Computed values

Formula; System; Functional; Remark; Result
Ti/Mo(211) (bcc) with one Ti adatom per cell; 146 Å² surface cell; r²SCAN + Boltzmann transport; this method missed its lab check; "diffuse scattering fraction 1 - p (0 for specular scattering) 0.597; surface-scattering contribution to the resistivity–thickness product per surface, thick-film limit, averaged over current directions 6.85 μΩ cm nm; thickness-normalized surface resistivity contribution, Δρ·t per surface, thick film, [1-1-1] current direction 6.25 μΩ cm nm; thickness-normalized surface resistivity contribution, Δρ·t per surface, thick film, [01-1] current direction 7.45 μΩ cm nm; non-specular (diffuse) scattering cross section per defect 31.2 Å²; increase in ρt over the clean surface, normalized to 1 defect per nm² 3.58 μΩ cm nm"
Al-terminated C15 Al2La(111) with a flat, clean surface; cut with its top layer 1.76 Å above the next (La) layer, primitive surface cell; r²SCAN + Boltzmann transport; this method missed its lab check on pure metals; "diffuse scattering fraction 1 - p (0 for specular scattering) 0.941; excess resistivity × film thickness per surface, thick-film limit 29.14 μΩ cm nm; unrelaxed 1 − p, with p the Fuchs specularity parameter (0 for specular reflection) 0.953; dρ/d(1/t) per surface in the thick-film limit for specularity parameter p = 0 30.98 μΩ cm nm"
Si-terminated C54 TiSi2(111) with a flat, clean surface; cut with its top layer 0.28 Å above the next (Si) layer, primitive surface cell, with a the shortest axis and c the longest; LAK + Boltzmann transport; the same calculation in r2SCAN missed its lab check on pure metals; "diffuse scattering fraction 1 - p (0 for specular scattering) 0.529; surface-scattering contribution to the resistivity–thickness product per surface, thick-film limit, averaged over current directions 12.81 μΩ cm nm; thickness-normalized surface resistivity contribution, Δρ·t per surface, thick film, [1-10] current direction 12.46 μΩ cm nm; added resistivity times thickness per surface of a thick film (current perpendicular to [1-10]) 13.16 μΩ cm nm; unrelaxed 1 − p, with p the Fuchs specularity parameter (0 for specular reflection) 0.516; dρ/d(1/t) per surface in the thick-film limit for specularity parameter p = 0 24.23 μΩ cm nm"
fcc Cu(100) with one surface Cu vacancy per cell; 102 Å² surface cell; LAK + Boltzmann transport; the same calculation in r2SCAN missed its lab check; "diffuse scattering fraction 1 - p (0 for specular scattering) 0.178; excess resistivity × film thickness per surface, thick-film limit 2.03 μΩ cm nm; non-specular (diffuse) scattering cross section per defect 17.4 Å²; increase in ρt over the clean surface, normalized to 1 defect per nm² 1.99 μΩ cm nm"
P-3m1 Pt2Al3(01-12) with one adsorbed C atom per cell; 151 Å² surface cell; PBEsol + Boltzmann transport; the same calculation in r2SCAN missed its lab check on pure metals; "diffuse scattering fraction 1 - p (0 for specular scattering) 0.854; surface-scattering contribution to the resistivity–thickness product per surface, thick-film limit, averaged over current directions 24.41 μΩ cm nm; thickness-normalized surface resistivity contribution, Δρ·t per surface, thick film, [2-1-10] current direction 20.36 μΩ cm nm; thickness-normalized surface resistivity contribution, Δρ·t per surface, thick film, [01-1-1] current direction 28.42 μΩ cm nm; non-specular (diffuse) scattering cross section per defect 51.1 Å²; increase in ρt over the clean surface, normalized to 1 defect per nm² 14.59 μΩ cm nm"
Al-terminated L10 TiAl(001) with a flat, clean surface; primitive surface cell; r²SCAN + Boltzmann transport; this method missed its lab check on pure metals; "diffuse scattering fraction 1 - p (0 for specular scattering) 0.018; excess resistivity × film thickness per surface, thick-film limit 0.22 μΩ cm nm; unrelaxed 1 − p, with p the Fuchs specularity parameter (0 for specular reflection) 0.018; dρ/d(1/t) per surface in the thick-film limit for specularity parameter p = 0 12.13 μΩ cm nm"
silicon adsorption system on fcc iridium (100) with one adsorbed atom per cell; 118 Å² surface cell; LAK + Boltzmann transport; the same calculation in r2SCAN missed its lab check; "diffuse scattering fraction 1 - p (0 for specular scattering) 0.411; excess resistivity × film thickness per surface, thick-film limit 3.09 μΩ cm nm; non-specular (diffuse) scattering cross section per defect 17.2 Å²; increase in ρt over the clean surface, normalized to 1 defect per nm² 1.29 μΩ cm nm"
P21/m AuAl(010) with a flat, clean surface; primitive surface cell, cell with β = 92°; LAK + Boltzmann transport; the same calculation in r2SCAN missed its lab check on pure metals; "diffuse scattering fraction 1 - p (0 for specular scattering) 0.237; surface-scattering contribution to the resistivity–thickness product per surface, thick-film limit, averaged over current directions 4.83 μΩ cm nm; thickness-normalized surface resistivity contribution, Δρ·t per surface, thick film, [100] current direction 7.13 μΩ cm nm; added resistivity times thickness per surface of a thick film (current perpendicular to [100]) 2.51 μΩ cm nm; unrelaxed 1 − p, with p the Fuchs specularity parameter (0 for specular reflection) 0.234; dρ/d(1/t) per surface in the thick-film limit for specularity parameter p = 0 20.40 μΩ cm nm"
bare, smooth C40-NbSi2 (10-11) facet ending in a silicon layer; cut with its top layer 0.67 Å above the next (Si) layer, primitive surface cell; r²SCAN + Boltzmann transport; this method missed its lab check on pure metals; "diffuse scattering fraction 1 - p (0 for specular scattering) 0.553; surface-scattering contribution to the resistivity–thickness product per surface, thick-film limit, averaged over current directions 22.45 μΩ cm nm; thickness-normalized surface resistivity contribution, Δρ·t per surface, thick film, [1-210] current direction 16.26 μΩ cm nm; thickness-normalized surface resistivity contribution, Δρ·t per surface, thick film, [10-1-2] current direction 28.81 μΩ cm nm; unrelaxed 1 − p, with p the Fuchs specularity parameter (0 for specular reflection) 0.507; dρ/d(1/t) per surface in the thick-film limit for specularity parameter p = 0 40.60 μΩ cm nm"
Al-terminated θ-CuAl2(110) with 8.0 H atoms per nm², deposited at random and annealed; mean of 2 samples, cut with its top layer 1.35 Å above the next (Al) layer, termination variant 1, 163 Å² surface cell; LAK + Boltzmann transport; the same calculation in r2SCAN missed its lab check on pure metals; "diffuse scattering fraction 1 - p (0 for specular scattering) 0.798; surface-scattering contribution to the resistivity–thickness product per surface, thick-film limit, averaged over current directions 10.72 μΩ cm nm; thickness-normalized surface resistivity contribution, Δρ·t per surface, thick film, [001] current direction 9.90 μΩ cm nm; thickness-normalized surface resistivity contribution, Δρ·t per surface, thick film, [1-10] current direction 11.54 μΩ cm nm"
hcp Ru(10-10) roughened by a two-layer-high mound of about one monolayer of its own atoms; cut with its top layer 0.78 Å above the next, 92 Å² surface cell; LAK + Boltzmann transport; the same calculation in r2SCAN missed its lab check; "diffuse scattering fraction 1 - p (0 for specular scattering) 0.842; surface-scattering contribution to the resistivity–thickness product per surface, thick-film limit, averaged over current directions 5.69 μΩ cm nm; thickness-normalized surface resistivity contribution, Δρ·t per surface, thick film, [1-210] current direction 7.78 μΩ cm nm; thickness-normalized surface resistivity contribution, Δρ·t per surface, thick film, [0001] current direction 3.62 μΩ cm nm"
bare, step-free CrB-type ScSi(110) surface with Si as the terminating layer; cut with its top layer 0.60 Å above the next (Si) layer, primitive surface cell; PBEsol + Boltzmann transport; the same calculation in r2SCAN missed its lab check on pure metals; "diffuse scattering fraction 1 - p (0 for specular scattering) 0.627; surface-scattering contribution to the resistivity–thickness product per surface, thick-film limit, averaged over current directions 16.44 μΩ cm nm; thickness-normalized surface resistivity contribution, Δρ·t per surface, thick film, [001] current direction 1.52 μΩ cm nm; thickness-normalized surface resistivity contribution, Δρ·t per surface, thick film, [1-10] current direction 31.39 μΩ cm nm; unrelaxed 1 − p, with p the Fuchs specularity parameter (0 for specular reflection) 0.629; dρ/d(1/t) per surface in the thick-film limit for specularity parameter p = 0 26.21 μΩ cm nm"
bare, step-free Os2Al3-type Ru2Al3(101) surface with Al as the terminating layer; cut with its top layer 0.60 Å above the next (Ru) layer, primitive surface cell; r²SCAN + Boltzmann transport; this method missed its lab check on pure metals; "diffuse scattering fraction 1 - p (0 for specular scattering) 0.902; surface-scattering contribution to the resistivity–thickness product per surface, thick-film limit, averaged over current directions 40.46 μΩ cm nm; thickness-normalized surface resistivity contribution, Δρ·t per surface, thick film, [010] current direction 5.02 μΩ cm nm; thickness-normalized surface resistivity contribution, Δρ·t per surface, thick film, [10-1] current direction 75.85 μΩ cm nm; unrelaxed 1 − p, with p the Fuchs specularity parameter (0 for specular reflection) 0.872; dρ/d(1/t) per surface in the thick-film limit for specularity parameter p = 0 44.86 μΩ cm nm"
nitrogen adsorption system on fcc rhodium (100) with one adsorbed atom per cell; 116 Å² surface cell; r²SCAN + Boltzmann transport; this method missed its lab check; "diffuse scattering fraction 1 - p (0 for specular scattering) 0.563; excess resistivity × film thickness per surface, thick-film limit 3.75 μΩ cm nm; non-specular (diffuse) scattering cross section per defect 17.8 Å²; increase in ρt over the clean surface, normalized to 1 defect per nm² 1.18 μΩ cm nm"
fluorite AuAl2(110) roughened by 0.5 monolayer of its own atoms on random lattice sites; mean of 2 samples, 153 Å² surface cell; LAK + Boltzmann transport; "the same calculation in r2SCAN missed its lab check on pure metals; the bare face reconstructs in this cell"; "diffuse scattering fraction 1 - p (0 for specular scattering) 0.805; surface-scattering contribution to the resistivity–thickness product per surface, thick-film limit, averaged over current directions 14.30 μΩ cm nm; thickness-normalized surface resistivity contribution, Δρ·t per surface, thick film, [1-10] current direction 14.29 μΩ cm nm; thickness-normalized surface resistivity contribution, Δρ·t per surface, thick film, [001] current direction 14.31 μΩ cm nm"
IrAl(110) surface (CsCl prototype) with one tantalum adatom per simulation cell; 101 Å² surface cell; r²SCAN + Boltzmann transport; "this method missed its lab check on pure metals; a wider cell would probably scatter more"; "diffuse scattering fraction 1 - p (0 for specular scattering) 0.369; surface-scattering contribution to the resistivity–thickness product per surface, thick-film limit, averaged over current directions 16.05 μΩ cm nm; thickness-normalized surface resistivity contribution, Δρ·t per surface, thick film, [001] current direction 10.28 μΩ cm nm; thickness-normalized surface resistivity contribution, Δρ·t per surface, thick film, [1-10] current direction 21.63 μΩ cm nm; non-specular (diffuse) scattering cross section per defect 12.3 Å²; increase in ρt over the clean surface, normalized to 1 defect per nm² 5.34 μΩ cm nm"